DFT results

crystal	symmetry	functional	result
TiZn16	Cmcm, No. 63	r2SCAN	⟨V_Bader⟩(Ti) 11.2 Å³; ⟨V_Bader⟩(Zn) 14.7 Å³
Ca3Cu2Ge4	C2/m, No. 12	r2SCAN	shear modulus G 40.3 GPa; modulus of elasticity 99.8 GPa; Poisson's coefficient ν 0.24; D_calc 4.67 g/cm³; bulk modulus 59.9 GPa; universal elastic anisotropy (A_U) 0.49